H-terminated Ge(111), reaction GaCH3(g) + H* → GaH(CH3)* (insertion in a surface bond) at a surface Ge atom, in-plane supercell area 1.25 nm² by r2SCAN+rVV10 -> length of the new Ga-Ge bond in the product 2.43 Å, length of the new Ga-H bond in the product 1.56 Å